{"formula": "VTeSe4", "case": "selenium-site antimony (site 2 of 2) in a sheet, 1/24 substitution", "xc": "PBEsol", "change in area per atom [%]": -0.055}